First-principles data

Compound	Space group	System	Theory	Bulk modulus [GPa]
RbSi$_2$As$_2$	C2/m	-	r2SCAN	41
La$_3$AlI$_3$	Pm-3m	-	r2SCAN	40
BaNdMo$_2$O$_6$	P4/mmm	-	PBE	174
MgSn3	Pm-3m	-	PBE	46
K$_2$MnVF$_6$	Fm-3m	-	r2SCAN	75
W$_2$FeB$_2$	P4/mbm	-	r2SCAN	318
Cs$_2$BeSiO$_4$	Cm	-	r2SCAN+rVV10	46
KRu$_2$As$_2$	I4/mmm	-	r2SCAN	45
TiFeB	P-62m	-	PBE	243
Mo$_5$Ni$_4$As$_4$	I4/m	spin-unpolarized	PBE	202
lutetium oxyiodide	P4/nmm	-	r2SCAN+rVV10	40
Zr3Bi	I-4	-	r2SCAN	101
KGd$_2$N$_2$	I4/mmm	-	r2SCAN	40
Mg$_5$Si$_2$Te	P4/nmm	-	r2SCAN+rVV10	34
Cs$_2$CrVF$_6$	I4/mmm	-	r2SCAN+U	52
AlSi$_7$	I-42m	-	PBE	79